With HSE06, we obtain for a defect pair of zirconium replacing hafnium and lanthanum replacing hafnium in monoclinic hafnium(IV) oxide [P2_1/c, #14] (total magnetization (μB): 3 for q = +2, 2 for q = +1) (remark: the host also self-traps holes; such energies were too low in their lab check) a vertical photoionization energy (hole release from charge +2) of 1.49 eV.
Calculations on a defect pair of a hydrogen interstitial and indium replacing zinc in wurtzite zinc monoxide (total magnetic moment 1 μB for q = +1 and 0 μB for q = 0, metastable configuration at q = 0) with DD-r2SCAN (remark: one charge is never the lowest (negative U); the pair isn't bound at some charges; such values missed their lab check) yield a vertical photoionization energy (electron release from charge 0) of 1.27 eV and a vertical emission energy if radiative (hole capture at charge 0) of 2.08 eV.
With r2SCAN, we obtain for zirconium replacing scandium in cubic scandium sesquioxide [Ia-3, #206] (at the Sc site with 6 O neighbors (average distance 2.12 Å), spin moment 0 μB in the +1 charge state and 1 μB in the 0 charge state) (remark: one charge is never the lowest (negative U); such energies were too low in their lab check) a vertical photoionization energy (electron release from charge 0) of 1.27 eV and a vertical emission energy if radiative (hole capture at charge 0) of 3.17 eV.
With r2SCAN, we obtain for a defect pair of a hydrogen interstitial and tin replacing gallium in wurtzite gallium mononitride [P6_3mc, #186] (total magnetic moment 1 μB for q = +1 and 0 μB for q = 0, metastable configuration at q = 0) (remark: one charge is never the lowest (negative U); such energies were too low in their lab check) a vertical photoionization energy (electron release from charge 0) of 1.54 eV, a vertical emission energy if radiative (hole capture at charge 0) of 0.83 eV and a vertical photoionization energy (hole release from charge +1) of 2.32 eV.
Calculations on a defect pair of a hydrogen interstitial and arsenic replacing silicon in 4H-carborundum (k-type Si site, M = 0 μB (q = +2), M = 1 μB (q = +1), metastable structure at q = +2) with HSE06 (remark: one charge is never the lowest (negative U); the pair isn't bound at some charges; such energies were too low in their lab check) yield a vertical photoionization energy (electron release from charge +1) of 2.79 eV and a vertical emission energy if radiative (hole capture at charge +1) of 0.35 eV.
With HISS, we obtain for a defect pair of a chlorine interstitial and substitutional carbon in c-elemental silicon (total magnetic moment 1 μB for q = 0 and 0 μB for q = -1, metastable configuration at q = 0) (remark: it has rearranged away from the named sites; such values missed their lab check) a vertical photoionization energy (electron release from charge -1) of 0.33 eV and a vertical emission energy if radiative (hole capture at charge -1) of 1.09 eV.
Calculations on a defect pair of a hydrogen interstitial and an arsenic-site vacancy in zincblende gallium monoarsenide [F-43m, #216] (spin moment 0 μB at q = 0, 1 μB at q = -1, metastable structure at q = 0 and -1) with r2SCAN (remark: one charge is never the lowest (negative U); such energies were too low in their lab check) yield a vertical photoionization energy (electron release from charge -1) of 0.38 eV and a vertical emission energy if radiative (hole capture at charge -1) of 0.58 eV.
Calculations on Ir on Ga's site in β-Ga2O3 [C2/m] (on the Ga site with 6 O neighbours at a mean 2.00 Å, net spin 2 μB at charge +2 and 1 μB at charge +1) with r2SCAN (remark: the host also self-traps holes; such energies were too low in their lab check) yield a vertical photoionization energy (hole release from charge +2) of 1.20 eV.
With DD-r2SCAN, we obtain for antimony replacing lanthanum in hexagonal lanthanum sesquioxide (total magnetization (μB): 0 for q = 0, 1 for q = -1) (remark: one charge is never the lowest (negative U); such values missed their lab check) a vertical photoionization energy (electron release from charge -1) of 3.10 eV.
With HISS, we obtain for As on Ge's site next to C on Ge's site in diamond-cubic Ge [Fd-3m] (net spin 1 μB at charge 0 and 0 μB at charge -1) (remark: the pair isn't bound at some charges; such values missed their lab check) a vertical photoionization energy (electron release from charge -1) of 0.36 eV, a vertical emission energy if radiative (hole capture at charge -1) of 0.70 eV and a vertical photoionization energy (hole release from charge 0) of 1.02 eV.
With HSE06, we obtain for N on O's site next to interstitial H in bixbyite In2O3 [Ia-3] (net spin 1 μB at charge +3 and 0 μB at charge +2, in a metastable form at charge +3) (remark: it has rearranged away from the named sites; one charge is never the lowest (negative U); the pair isn't bound at some charges; the host also self-traps holes; such energies were too low in their lab check) a vertical photoionization energy (hole release from charge +3) of 1.99 eV.
With r2SCAN, we obtain for a defect pair of an oxygen-site vacancy and fluorine replacing oxygen in α-aluminum(III) oxide (total magnetization (μB): 0 for q = -1, 1 for q = -2) (remark: a lower electronic state was found; the same atoms are lower as another defect; such energies were too low in their lab check) a vertical photoionization energy (electron release from charge -2) of 1.44 eV and a vertical emission energy if radiative (hole capture at charge -2) of 5.71 eV.